Simulation summary

| crystal | symmetry | case | theory | dimensionless electron–phonon coupling λel-ph | electronic mean free path ℓ at 300 K [nm] |
|---|---|---|---|---|---|
| ordered W0.5Mo0.5 | C2/m | using the TaMo cell parameters | DFT-r2SCAN | 0.353 | 13.24 |
| ScAgZn2 | Fm-3m | - | DFT-PBEsol | 0.373 | 7.310 |
| ordered W0.75Mo0.25 | Cmcm | - | DFT-PBEsol | 0.302 | 15.93 |
| Mo2WTaN4 | Amm2 | - | DFT-r2SCAN | 1.181 | 2.683 |
| InPdPt | C2/m | - | DFT-r2SCAN | 0.192 | 18.12 |
| Zn2YCa | Fm-3m | - | DFT-PBEsol | 0.485 | 4.961 |
| HfYB4 | Immm | - | DFT-r2SCAN | 0.266 | 16.60 |
| GaZr3 | Pm-3n | using the Ti3Ga cell parameters | DFT-PBEsol | 0.870 | 2.324 |